Computed values

r2SCAN+rVV10 predicts that the reaction C3H9Si* + H2 → C3H10Si + H* at a full inhibitor layer of (dimethylamino)trimethylsilane (bound by SiMe3(NMe2) + H* → SiC3H9* + C2H7N; 0.7 per nm²) on methylated amorphous SiO2 with 2.8 Si-CH3/nm² and 1.4 OH/nm² (model of SiOCH) (1.45 nm² cell) (remark: one patch of a glass that a learned potential made; the slab may have a lower form) has a Bader charge on the reacting O atom in the transition state of -1.56 e and a Bader charge on the reacting Si atom in the transition state of 2.95 e.